Computed values

Q: What does WC give for ScZrSnN (P63mc)?
A: The near-Fermi-level density of states (DOS, window half-width ≈ 0.2 eV) is 0.410 states/eV per atom.

Task: estimate the mBEEF result for rhombohedral BaIrNiCu (R3m) ((0001)-plane biaxial strain: +1.6%, cell clamped out of plane).
Answer: near-Fermi-level density of states (DOS, window half-width ≈ 0.2 eV) 0.690 states/eV per atom, mean Fermi velocity ⟨vF⟩ 2.410 10⁵ m/s, E(ε) − E(0) 9.771 meV atom⁻¹ and direction-averaged in-plane stress σip (positive for tension) 4.601 GPa

Q: What does HSE12s give for Fe2Si (P-3m1) (remark: doubtful: the cells may be in different spin or electronic states, so their differences needn't come from the stated change)?
A: The near-Fermi-level density of states (DOS, window half-width ≈ 0.2 eV) is 0.420 states/eV per atom, the spin polarization near the Fermi level is -51.08 % and the largest on-site spin moment is 3.273 Bohr magnetons.

Task: estimate the rVV10 result for hexagonal Sb2Te (P-3m1) (+1.5% biaxial strain in the (10-10) plane, other dimensions held).
Answer: near-Fermi-level density of states (DOS, window half-width ≈ 0.2 eV) 0.061 states/eV per atom, E(ε) − E(0) 3.690 meV atom⁻¹ and direction-averaged in-plane stress σip (positive for tension) 1.119 GPa

Task: estimate the HSEsol result for rhombohedral BaSrAuGa (R3m) (same cell size and shape as BaSrIrGa).
Answer: near-Fermi-level density of states (DOS, window half-width ≈ 0.2 eV) 0.737 states/eV per atom and mean Fermi velocity ⟨vF⟩ 3.385 10⁵ m/s

Q: What does optPBE-vdW give for tetragonal SrAgCuGe₂ (I4̄m2)?
A: The near-Fermi-level density of states (DOS, window half-width ≈ 0.2 eV) is 0.331 states/eV per atom.

Q: What does DFT (r2SCAN) give for trigonal HfMoS₃Te (P3m1)?
A: The near-Fermi-level density of states (DOS, window half-width ≈ 0.2 eV) is 0.493 states/eV per atom.

Q: What does DFT (LDA) give for tetragonal BaSrCu (I4mm)?
A: The near-Fermi-level density of states (DOS, window half-width ≈ 0.2 eV) is 0.957 states/eV per atom and the mean Fermi velocity ⟨vF⟩ is 3.506 10⁵ m/s.

Q: What does DFT (LDA) give for monoclinic HfZr₂S₂Se₂Te₂ (Cm) (+1.2% (001) biaxial strain)?
A: The near-Fermi-level density of states (DOS, window half-width ≈ 0.2 eV) is 0.153 states/eV per atom.

Task: estimate the WC result for tetragonal NbCoGa₂ (P4/mmm) (same cell size and shape as VCoGa₂).
Answer: near-Fermi-level density of states (DOS, window half-width ≈ 0.2 eV) 0.497 states/eV per atom, mean Fermi velocity ⟨vF⟩ 4.041 10⁵ m/s, spin polarization near the Fermi level 21.18 % and largest on-site spin moment 0.237 Bohr magnetons

Task: estimate the revTPSS result for rhombohedral Cu₃Te₂ (R32).
Answer: near-Fermi-level density of states (DOS, window half-width ≈ 0.2 eV) 0.662 states/eV per atom

Task: estimate the DFT (r2SCAN) result for tetragonal Bi₂ScInO (P4/mmm).
Answer: near-Fermi-level density of states (DOS, window half-width ≈ 0.2 eV) 0.440 states/eV per atom

Q: What does r2SCAN+SOC give for tetragonal CaFe₂Al₃ (P4/mmm) (same cell size and shape as CaRu₂Al₃)?
A: The near-Fermi-level density of states (DOS, window half-width ≈ 0.2 eV) is 0.505 states/eV per atom, the largest on-site spin moment is 2.379 Bohr magnetons and the largest magnitude of the atomic orbital moment μL is 0.043 Bohr magnetons.

Task: estimate the v2-sregTM result for FeB-type titanium monosilicide (Pnma).
Answer: near-Fermi-level density of states (DOS, window half-width ≈ 0.2 eV) 0.293 states/eV per atom

Q: What does DFT-PBEsol give for tetragonal Ag₃ZnIn₂ (P4/mmm) (same cell size and shape as Mg₃ZnIn₂)?
A: The near-Fermi-level density of states (DOS, window half-width ≈ 0.2 eV) is 0.342 states/eV per atom, the direction-averaged Drude plasma frequency is 7.905 eV, the Drude ħω_p (ab-plane component) is 8.055 eV, the Drude plasma energy ħω_p along the c axis is 7.596 eV, the orientation-averaged ρλ product is 9.697 10⁻¹⁶ Ω m² and the in-plane ρλ product is 9.277 10⁻¹⁶ Ω m².

Task: estimate the HSEsol result for cubic MgYAuAg (F4̄3m).
Answer: near-Fermi-level density of states (DOS, window half-width ≈ 0.2 eV) 0.532 states/eV per atom and mean Fermi velocity ⟨vF⟩ 7.296 10⁵ m/s

Task: estimate the DFT-PBEsol result for tetragonal LaRuCoAs₂ (I4̄m2).
Answer: near-Fermi-level density of states (DOS, window half-width ≈ 0.2 eV) 0.565 states/eV per atom, arithmetic mean of the Voigt and Reuss shear moduli 52.88 GPa, Hill-averaged Young's modulus 137.8 GPa, elastic stiffness c11 222.4 GPa, elastic stiffness c12 95.38 GPa and elastic stiffness c13 89.62 GPa

Task: estimate the DFT (r2SCAN) result for rhombohedral V₆Mo (R3̄) ((0001)-plane biaxial strain: +3%, cell clamped out of plane).
Answer: near-Fermi-level density of states (DOS, window half-width ≈ 0.2 eV) 1.498 states/eV per atom, E(ε) − E(0) 31.08 meV atom⁻¹ and direction-averaged in-plane stress σip (positive for tension) 11.34 GPa

Task: estimate the MS1 result for tetragonal NbIr₄ (I4/m).
Answer: near-Fermi-level density of states (DOS, window half-width ≈ 0.2 eV) 0.771 states/eV per atom

Q: What does DFT-PBEsol give for tetragonal Zn₄AuCu (P4/mmm)?
A: The near-Fermi-level density of states (DOS, window half-width ≈ 0.2 eV) is 0.240 states/eV per atom, the direction-averaged Drude plasma frequency is 7.972 eV, the Drude ħω_p (ab-plane component) is 8.591 eV, the Drude plasma energy ħω_p along the c axis is 6.562 eV, the orientation-averaged ρλ product is 9.988 10⁻¹⁶ Ω m² and the in-plane ρλ product is 8.678 10⁻¹⁶ Ω m².

Q: What does rVV10 give for monoclinic MoVS₄ (P2/m)?
A: The near-Fermi-level density of states (DOS, window half-width ≈ 0.2 eV) is 0.611 states/eV per atom.

Task: estimate the optB88-vdW result for Ta2NbWRu2 (Cmmm) (+3% uniaxial strain along [001]).
Answer: near-Fermi-level density of states (DOS, window half-width ≈ 0.2 eV) 0.679 states/eV per atom

Task: estimate the DFT-PBEsol result for hexagonal Ru₅Al (P6̄2m).
Answer: near-Fermi-level density of states (DOS, window half-width ≈ 0.2 eV) 1.240 states/eV per atom, direction-averaged Drude plasma frequency 4.326 eV, Drude ħω_p (ab-plane component) 4.362 eV, Drude plasma energy ħω_p along the c axis 4.252 eV, orientation-averaged ρλ product 8.543 10⁻¹⁶ Ω m² and in-plane ρλ product 8.606 10⁻¹⁶ Ω m²

Q: What does DFT-PBEsol give for Ta2AlC MAX phase (P63/mmc) (-1.2% biaxial strain in the (10-10) plane)?
A: The near-Fermi-level density of states (DOS, window half-width ≈ 0.2 eV) is 0.336 states/eV per atom, the E(ε) − E(0) is 5.139 meV atom⁻¹ and the direction-averaged in-plane stress σip (positive for tension) is -4.883 GPa.